Calculated properties

V_O with added S near the a-SiO2/a-InGaZnO4 interface (model 2), 1.2 Å into the amorphous InGaZnO4 from interface 1
functional: HISS
remark: one site in one model; shallow levels aren't counted; includes a wider rearrangement of the stack; its depth differs with its charge
thermodynamically stable charge state with EF at the valence band maximum of amorphous InGaZnO4: 2 e
defect charge state with the Fermi level at the conduction band edge of amorphous InGaZnO4: 0.00 e

oxygen vacancy with incorporated nitrogen near the interface between amorphous Al2O3 and the amorphous InGaZnO4 beneath it, 1.4 Å into the amorphous Al2O3 from interface 2
functional: HSE06
remark: one site in one model; shallow levels aren't counted; includes a wider rearrangement of the stack; a charge that is stable in HSE06 wasn't tried in r2SCAN
thermodynamically stable charge state with EF at the valence band maximum of amorphous InGaZnO4: 3 e
defect charge state with the Fermi level at the conduction band edge of amorphous InGaZnO4: -1 e